First-principles data

[PBEsol] monoclinic BeCd5S4Se2 [No. 8] (remark: doubtful): average high-frequency dielectric constant = 6.514, mean long-wavelength refractive index = 2.552
[PBEsol] triclinic MgGa2Se3Te [No. 1]: average high-frequency dielectric constant = 7.494, mean long-wavelength refractive index = 2.737
[r²SCAN] monoclinic Mg2Sn2Se3Te [No. 8] (remark: doubtful): average high-frequency dielectric constant = 14.19, mean long-wavelength refractive index = 3.766
[r²SCAN] monoclinic Mg2SiTe3Se [No. 8]: average high-frequency dielectric constant = 5.486, mean long-wavelength refractive index = 2.342